Computed values

transition-state theory on rev-vdW-DF2//r²SCAN+rVV10 run on native oxide of molybdenum, modeled as amorphous MoO3 with 4.1 OH per nm², reaction [C6H5N]H* + Hf(NMe2)4 → [C6H5N]Hf(NMe2)3* + HNMe2 (Hf(NMe2)4 = tetrakis(dimethylamido)hafnium) at a full inhibitor layer of aniline (bound by aniline + OH* → C6H6N* + H2O; 2.7 per nm²), less one molecule per cell,, surface cell area 1.46 nm², p = 10 Pa (remark: not checked against measurements; a higher saddle may lie on the way; a structure isn't fully relaxed; from a constrained structure, not a true saddle; its electronic state is in doubt; one patch of a glass that a learned potential made; with estimated vibrations) finished: log10 k_fwd (k_fwd in s⁻¹, adsorbed reactant) at 250 °C = 2.3